{"formula": "B20 PtGa", "xc": "r²SCAN", "resistivity at 300 K of a square wire 8 nm wide in r2SCAN [μΩ cm]": 64.1}
{"formula": "NiGaSb", "sg": "F-43m, cubic", "xc": "r²SCAN", "formation energy [eV/atom]": -0.23}
{"formula": "ZrNb2", "sg": "I4/mmm, tetragonal", "xc": "r²SCAN", "magnetic moment [μB/atom]": 0.00}
{"formula": "Ti2SnAs", "sg": "P-6m2, hexagonal", "xc": "r²SCAN", "volume [Å³/atom]": 19.6}
{"formula": "MgPdGa", "sg": "Pnma, orthorhombic", "xc": "phonons alone in r2SCAN, at 300 K", "mean free path of electrons at 300 K in r2SCAN [nm]": 11.4}
{"formula": "BaGe2I4", "sg": "P-3m1, trigonal", "xc": "r2SCAN+rVV10", "volume [Å³/atom]": 40.8}
{"formula": "BaAcPt2Sb2", "sg": "P-3m1, trigonal", "xc": "PBEsol", "formation energy [eV/atom]": -1.06}
{"formula": "BaCrO3", "sg": "P4/mmm, tetragonal", "xc": "HSE06", "computed band gap [eV]": 1.81}
{"formula": "defect chalcopyrite MnGa2Se4", "xc": "r2SCAN+rVV10", "density-of-states mass of the electrons [mₑ]": 0.56, "electron mass in the lightest direction [mₑ]": 0.60, "electron mass in the heaviest direction [mₑ]": 0.75, "electrons' distance to the next band at their edge [eV]": 0.40, "density-of-states mass of the holes [mₑ]": 2.30, "hole mass in the lightest direction [mₑ]": 1.43}
{"formula": "Zn2SeCl2", "sg": "P-4m2", "xc": "r2SCAN+rVV10", "density-of-states mass of the electrons [mₑ]": 0.33, "electron mass in the lightest direction [mₑ]": 0.21, "electron mass in the heaviest direction [mₑ]": 3.65, "electrons' distance to the next band at their edge [eV]": 0.59, "density-of-states mass of the holes [mₑ]": 2.30, "hole mass in the lightest direction [mₑ]": 0.48}
{"formula": "Sn2TeSe", "sg": "R3m, rhombohedral", "xc": "r²SCAN", "computed Kane energy of the transition across the least direct gap [eV]": 1.83}
{"formula": "RaBe3O4", "sg": "P-62c, hexagonal", "xc": "HSE06", "computed band gap [eV]": 5.25}
{"formula": "TlAlCl4", "sg": "I41/a, tetragonal", "xc": "r²SCAN", "volume [Å³/atom]": 29.5}
{"formula": "LiAgBr2", "sg": "P-4m2, tetragonal", "xc": "a fit to the RPA's screening (on r2SCAN's bands)", "inverse range of the screening [Å⁻¹]": 1.19}
{"formula": "Lu4RuIr", "sg": "P4/mmm, tetragonal", "xc": "r²SCAN", "formation energy [eV/atom]": -0.57}
{"formula": "ScGeH", "sg": "I41/amd", "xc": "r²SCAN", "density [g/cm³]": 4.99, "energy above competing phases [meV/atom]": 40, "cohesive energy [eV/atom]": 4.05, "states at Fermi level [per eV per atom]": 0.25}